DFT (PBEsol) predicts that an ultrathin sheet of PdNb₂S₆ has a density of states within about 0.4 eV of the Fermi level of 0.173 states/eV per atom.
DFT (PBEsol) predicts that Ti₂NbAl₃ (space group P-3m1) has a density of states within about 0.4 eV of the Fermi level of 0.682 states/eV per atom.
DFT-LDA gives bismuth substituting for tin (Bi(Sn)) (next to 4 Sn) in SnGe (space group P3m1) (on 1 of 12 sublattice sites) a density of states within about 0.4 eV of the Fermi level of 0.159 states/eV per atom.
r²SCAN+rVV10 predicts that CsCl-type CoAl (remark: doubtful) has a density of states within about 0.4 eV of the Fermi level of 0.386 states/eV per atom.
DFT (PBEsol) gives oxygen substituting for hydrogen (O(H)) in delta-TiH₂ (space group Fm-3m) (on 1 of 16 sublattice sites) a density of states within about 0.4 eV of the Fermi level of 0.442 states/eV per atom.
DFT (PBE) predicts that tantalum substituting for titanium (Ta(Ti)) (site 3 of 3) in HfTi₃Si₃Ge (space group Pm) (on 1 of 12 sublattice sites) has a density of states within about 0.4 eV of the Fermi level of 0.400 states/eV per atom.
DFT (PBE) predicts that a neutral C vacancy (site 1 of 5) in TaC (space group P3m1) (30-atom cell) has a density of states within about 0.4 eV of the Fermi level of 0.457 states/eV per atom.
DFT (PBE) predicts that LiCo₂O₄ (space group P2/m) (remark: doubtful) has a density of states within about 0.4 eV of the Fermi level of 0.514 states/eV per atom and a spin polarisation near the Fermi level of -64.51 %.
AM05 predicts that BeGeAsP (space group Pm) has a density of states within about 0.4 eV of the Fermi level of 0.060 states/eV per atom.
DFT (PBE) gives a neutral carbon-on-silicon antisite defect (C(Si)) (site 1 of 3) in SiC (space group Imm2) (30-site supercell) a density of states within about 0.4 eV of the Fermi level of 0.050 states/eV per atom.
WC gives an ultrathin sheet of ZrCl (remark: doubtful) a density of states within about 0.4 eV of the Fermi level of 0.243 states/eV per atom.
DFT (PBEsol) predicts that Pt substituting for Cu in Heusler ScCu2In (space group Fm-3m) (1 in 16) has a density of states within about 0.4 eV of the Fermi level of 0.389 states/eV per atom.
rev-vdW-DF2 predicts that chlorine substituting for selenium (Cl(Se)) (next to 3 W) in NbWSe₄ (space group P-6m2) (on 1 of 16 sublattice sites) has a density of states within about 0.4 eV of the Fermi level of 0.424 states/eV per atom.
DFT-LDA predicts that Na₂Au (space group I4/mcm) has a density of states within about 0.4 eV of the Fermi level of 0.293 states/eV per atom.
WC gives the (11-20) surface of alpha-NiS (space group P63/mmc) (8.5 Å film) a density of states within about 0.4 eV of the Fermi level of 0.772 states/eV per atom.
DFT (PBEsol) gives zinc substituting for aluminum (Zn(Al)) in AlB₂ (space group P6/mmm) (on 1 of 18 sublattice sites) (remark: doubtful) a density of states within about 0.4 eV of the Fermi level of 0.103 states/eV per atom.